Simulation summary

Q: What does PBE give for triclinic In2Al2As2SbP (space group P1, #1) (ordered P1 structure with 56% unlike-atom pairs)?
A: The ρ is 4.479 g cm⁻³, the mean nearest-neighbour distance is 2.522 Å, the cell length a is 7.360 Å, the length of lattice vector b is 8.507 Å and the cell parameter along the c axis is 10.41 Å.

Task: estimate the CHGNet 0.3.0 (machine-learned potential) result for cubic Gd-Pt-In compound GdPt4In (space group F-43m, #216) ((001) plane strained biaxially by -0.75%).
Answer: V/N 18.8 Å³ per atom

Task: estimate the PBEsol result for monoclinic Ge2Sc2Se2Te3 (space group Cm, #8).
Answer: ΔHf -0.78 eV per atom

Task: estimate the PW91 result for PdPtGe (space group Amm2) (+3.6% shear strain between [010] and [001]).
Answer: DOS within ~0.2 eV of EF 0.235 states/eV per atom

Task: estimate the HSE06 result for rhombohedral lead zirconium titanium oxide (Pb2ZrTiO6) (space group R3m, #160).
Answer: theoretical Eg (direct) 4.274 eV

Q: What does CHGNet 0.3.0 (machine-learned potential) give for orthorhombic Ti-Cu-Al compound TiCuAl4 (space group Amm2, #38)?
A: The V/N is 15.1 Å³ per atom.

Task: estimate the PBEsol result for monoclinic AgGaOSe (space group Pm, #6) (remark: doubtful: the result may have an error that comes from the set-up or the analysis).
Answer: avg. 1NN shell distance (O site) 2.283 Å

Q: What does MACE-MPA-0 (machine-learned potential) give for trigonal Mo-Pt-Co compound Mo2PtCo (space group P3m1, #156)?
A: The lowest ω_opt(Γ) (< 0 if imaginary) is 38.07 cm⁻¹.

Q: What does PET-OMat-S+D3(BJ) (machine-learned potential) give for Ba2ZrTiO6 (space group P4/mmm)?
A: The V/N is 13.9 Å³ per atom.

Q: What does PBEsol give for monoclinic K4TiCO6 (space group C2, #5)?
A: The conduction-band effective mass is 0.62 m_0.

Task: estimate the SevenNet-l3i5+D3(BJ) (machine-learned potential) result for tetragonal Ge2CO2 (space group I-4m2, #119) ((001) plane strained biaxially by -0.5%) (remark: doubtful: it relaxed to a cell whose proportions differ from the given one's by over 8%).
Answer: V/N 13.3 Å³ per atom

Task: estimate the PBEsol result for LiAgP2S6 (space group C2) (-0.5% biaxial strain in the (010) plane).
Answer: first-shell Ag bond distance (max.) 2.590 Å and strain component in the direction normal to (010) 0.522 %

Q: What does GFN1-xTB (tight binding) give for monoclinic GeSi5 (space group C2/m, #12) (-1.5% uniaxial deformation along [010])?
A: The V/N is 22.2 Å³ per atom.

Task: estimate the PBEsol result for cubic sodium sulfide (NaS) (space group Fm-3m, #225).
Answer: DOS within ~0.2 eV of EF 1.792 states/eV per atom, Fermi velocity averaged over the Fermi surface 2.117 10⁵ m/s and E − E(P63/mmc) 561.3 meV atom⁻¹

In the lab, GaAs (phase not stated) shows a band gap of 1.43 eV (low-temperature grown).
Task: estimate the rVV10 result for GaAs (space group P63/mmc).
Answer: theoretical VBM–CBM gap 0.00 eV

Measurements on Mo (Im-3m) find a C44 of 110 GPa (single crystal, 293 K, ultrasonic).
Task: estimate the PBEsol result for Mo.
Answer: elastic constant C44 107.3 GPa